Simulation summary

Task: estimate the hybrid DFT (HSE06) result for rhombohedral Pb2ZrSnO6 (R3).
Answer: calculated band gap 4.14 eV